Calculated properties

Task: estimate the DFT-PBEsol result for AlHf₂N MAX phase(202̄1) surface (P6₃/mmc, No. 194).
Answer: γ_surf 1.98 J/m²

Task: estimate the DFT (r2SCAN) result for InSbO₄ (Cmmm, No. 65).
Answer: V/N 12.3 Å³ per atom